First-principles data

We ran DD-r2SCAN on fluorine on the oxygen site next to hafnium on the silicon site (F_O–Hf_Si) in α-quartz O₂Si (P3₂21) (N↑ − N↓ equivalent to 1 μB at q = 0 and 0 μB at q = -1, higher-lying local minimum at q = 0) (remark: one charge is never the lowest (negative U); it has rearranged away from the named sites) and found that its generalized coordinate change ΔQ, charge states 0/-1 is 9.49 amu^½ Å and its largest single-atom relaxation between charge states 0 and -1 is 1.31 angstrom.